Computed values

r2SCAN + defect scattering theory gives the O-vacancy pair (Oᵢ–V_Al) in Al₆Re (Cmcm) (vacancy on the 8f Al site, in a hole beside the vacant site) (remark: not checked against measurements; only the initial slope, as a whole at.% may add far less) a residual resistivity in the dilute limit (averaged over directions) of 75.8 μΩ cm per at.%, a residual resistivity in the dilute limit (along a) of 114 μΩ cm per at.%, a residual resistivity in the dilute limit (along b) of 57.5 μΩ cm per at.% and a residual resistivity in the dilute limit (along c) of 55.9 μΩ cm per at.%.